r²SCAN+rVV10 run on biaxially strained (−1.5%) clean Si(001)-(2×1), reaction Ga (adatom) + Si (top layer) → Ga (top layer) + Si (adatom) (incorporation of an adatom), 2.29 nm² cell finished: mean length of the Ga atom's bonds to the host (as an adatom) = 2.59 Å, mean length of the Ga atom's bonds to the host (in the top layer) = 2.37 Å